| Crystal | Space group | Case | Method | Density of electronic states g(E) within roughly 0.4 eV on either side of the Fermi level [states/eV per atom] |
|---|---|---|---|---|
| YSc2Pd4Zn | R-3m | Li substituting for Zn, 1 in 4 | DFT (PBEsol) | 0.610 |